Computed values

parkerite-type Pd$_3$Bi$_2$Se$_2$, +1.5% strain applied along the [001] axis
functional: GGA-PBEsol
DOS near E$_F$ (about ±0.4 eV): 0.343 states/eV per atom
E(ε) − E(0): 0.572 meV per atom
axial stress under uniaxial loading (tensile positive): 0.654 GPa

Ba$_4$Cu$_2$Au (P1, triclinic), Cm-type ordering
functional: r2SCAN+D4
DOS near E$_F$ (about ±0.4 eV): 0.801 states/eV per atom

Nb8CuNi3In12 (R-3m)
functional: r²SCAN
DOS near E$_F$ (about ±0.4 eV): 0.498 states/eV per atom

VNb$_2$WSe$_8$ (Pmm2, orthorhombic)
functional: DFT-LDA
DOS near E$_F$ (about ±0.4 eV): 0.609 states/eV per atom
maximum local spin moment: 0.745 μB

skutterudite LaOs$_4$As$_{12}$, at a pressure of 9 GPa
functional: GGA-PBEsol
DOS near E$_F$ (about ±0.4 eV): 0.500 states/eV per atom

TaAl$_2$O$_4$ (Imma, orthorhombic), with the lattice vectors of TaGa$_2$O$_4$
functional: r²SCAN
DOS near E$_F$ (about ±0.4 eV): 0.450 states/eV per atom

Ag$_2$CuSnTe$_4$ (Fmm2, orthorhombic)
functional: TASK
DOS near E$_F$ (about ±0.4 eV): 0.434 states/eV per atom

Zr$_3$Ti$_3$C$_2$N$_4$ (Pmm2, orthorhombic), +2.4% strain applied along the [010] axis
functional: SCAN
DOS near E$_F$ (about ±0.4 eV): 0.340 states/eV per atom

Ti$_2$Pt$_3$S$_4$Se$_6$ (P3m1, trigonal), at a pressure of 2 GPa
functional: rev-vdW-DF2
DOS near E$_F$ (about ±0.4 eV): 0.392 states/eV per atom

Lu$_9$ZnGa$_2$ (Cmmm, orthorhombic), with the lattice vectors of Y$_9$ZnGa$_2$
functional: r²SCAN
DOS near E$_F$ (about ±0.4 eV): 0.985 states/eV per atom

Cd$_2$SnGeAs$_4$ (Fmm2, orthorhombic)
functional: GGA-PBEsol
DOS near E$_F$ (about ±0.4 eV): 0.169 states/eV per atom

ZrMo$_2$SnS$_8$ (P2/m, monoclinic), at a pressure of 4 GPa
functional: SCAN+rVV10
DOS near E$_F$ (about ±0.4 eV): 0.293 states/eV per atom

CrRu$_2$MgZn (Pmmn, orthorhombic), (100) biaxial strain, ε = +2.25%
functional: GGA-PBEsol
DOS near E$_F$ (about ±0.4 eV): 0.806 states/eV per atom
E(ε) − E(0): 9.221 meV per atom
avg. in-plane stress (+ = tension): 4.253 GPa

Fe$_3$RhNi$_8$ (C2/m, monoclinic)
functional: r²SCAN
DOS near E$_F$ (about ±0.4 eV): 0.587 states/eV per atom
spin polarization around the Fermi energy: -48.51 %
maximum local spin moment: 3.160 μB

MnAl$_3$ (P4$_2$/mnm, tetragonal), (001) biaxial strain, ε = -0.8%
functional: MN15-L
DOS near E$_F$ (about ±0.4 eV): 0.485 states/eV per atom
spin polarization around the Fermi energy: -13.46 %
maximum local spin moment: 1.717 μB

LiBa$_2$PtO$_6$ (P4/mmm, tetragonal), ordered P4/mmm structure with 67% unlike-atom pairs
functional: GGA-PBEsol
DOS near E$_F$ (about ±0.4 eV): 0.932 states/eV per atom
ΔE relative to the Fm$\bar{3}$m configuration: 151.0 meV per atom

TaS$_2$ (P$\bar{6}$m2, hexagonal)
functional: HSE12s
DOS near E$_F$ (about ±0.4 eV): 0.545 states/eV per atom

NiVO$_4$ (P2/c, monoclinic)
functional: r²SCAN
DOS near E$_F$ (about ±0.4 eV): 0.307 states/eV per atom
spin polarization around the Fermi energy: 79.88 %
maximum local spin moment: 0.933 μB

HfVPt$_2$S$_8$ (P2/m, monoclinic)
functional: r2SCAN+D3(BJ)
DOS near E$_F$ (about ±0.4 eV): 0.352 states/eV per atom
spin polarization around the Fermi energy: 42.53 %
maximum local spin moment: 1.270 μB

SnPbSi$_6$C$_4$Ge$_4$ (Amm2, orthorhombic)
functional: GFN1-xTB (tight binding)
DOS near E$_F$ (about ±0.4 eV): 0.220 states/eV per atom

Hf4CuAu3Ge8 (I-42m)
functional: BEEF-vdW
DOS near E$_F$ (about ±0.4 eV): 0.390 states/eV per atom

BTl$_3$Al$_3$Sb$_7$ (R3m, rhombohedral)
functional: r²SCAN
DOS near E$_F$ (about ±0.4 eV): 0.100 states/eV per atom

Mg$_4$ZrTaFe$_2$Rh$_8$ (I4/mmm, tetragonal)
functional: DFT-LDA
remark: doubtful: the average over energy may be far from the value at the Fermi level itself, and can even change the other way
DOS near E$_F$ (about ±0.4 eV): 0.573 states/eV per atom
spin polarization around the Fermi energy: -50.56 %

L12 UIn$_3$
functional: r²SCAN
DOS near E$_F$ (about ±0.4 eV): 0.523 states/eV per atom
Hill shear modulus: 44.45 GPa
Hill-averaged Young's modulus: 109.9 GPa
maximum local spin moment: 2.562 μB
Poisson's ratio (Hill): 0.236
aggregate compressional wave velocity V$_P$: 3.633 km s⁻¹
lab value: ordered moment = 1 μB (AuCu3 type, for U, neutron diffraction or Mössbauer)

Ir$_2$CoPdSi$_2$ (P3m1, trigonal), with the lattice vectors of Ir$_2$CoNiSi$_2$
functional: GGA-PBEsol
DOS near E$_F$ (about ±0.4 eV): 0.588 states/eV per atom
spin polarization around the Fermi energy: -5.48 %
maximum local spin moment: 0.234 μB

VSn$_2$ (Fddd, orthorhombic)
functional: rMS-RPBEl
DOS near E$_F$ (about ±0.4 eV): 0.659 states/eV per atom

Si$_8$Ge$_3$C$_3$Sn$_2$ (Pm, monoclinic)
functional: PBEsol+D3
DOS near E$_F$ (about ±0.4 eV): 0.134 states/eV per atom

VN (I4/mmm, tetragonal), with the lattice vectors of MnN
functional: rMS-RPBEl
DOS near E$_F$ (about ±0.4 eV): 0.928 states/eV per atom

MnNi$_5$Al (P4/mmm, tetragonal)
functional: HSE
remark: not the ground state; doubtful: it relaxed to a cell whose proportions differ from the given one's by over 8%
DOS near E$_F$ (about ±0.4 eV): 0.388 states/eV per atom
spin polarization around the Fermi energy: -42.51 %
maximum local spin moment: 4.274 μB

AlGa5N5As (P-6m2)
functional: vdW-DF-C09
DOS near E$_F$ (about ±0.4 eV): 0.119 states/eV per atom

rock-salt ScBi (Fm$\bar{3}$m, cubic)
functional: PBEsol+SOC
DOS near E$_F$ (about ±0.4 eV): 0.260 states/eV per atom

MoPd$_2$ (Fmmm, orthorhombic), with the lattice vectors of CrPd$_2$
functional: GGA-PBEsol
DOS near E$_F$ (about ±0.4 eV): 0.714 states/eV per atom